Within DFT (PBEsol), BaSrCa2Li in P4/mmm, tetragonal is found to have a density of states N(E) averaged over approximately E_F ± 0.2 eV of 1.410 states/eV per atom, a G_VRH of 6.55 GPa, a Hill-averaged Young's modulus of 16.89 GPa, a single-crystal elastic constant C11 of 26.19 GPa, a single-crystal elastic constant C12 of 8.71 GPa and a single-crystal elastic constant C13 of 6.14 GPa.
Within DFT (PBEsol), PtSe in R3m (+1% biaxial strain in the (0001) plane) is found to have a density of states N(E) averaged over approximately E_F ± 0.2 eV of 0.468 states/eV per atom, an energy difference ΔE with respect to the unstrained lattice of 2.102 meV atom⁻¹ and an average in-plane stress (σ_xx + σ_yy)/2 (tensile > 0) of 1.744 GPa.